Calculated properties

compound, symmetry, theory, shear modulus [GPa], E [GPa], Poisson's ratio ν, calculated density [g cm⁻³], K [GPa], universal anisotropy index A^U
Ca3Ni2Zn2P4, P-3m1, DFT-r2SCAN, 49.2, 124, 0.26, 4.08, 82.7, 0.22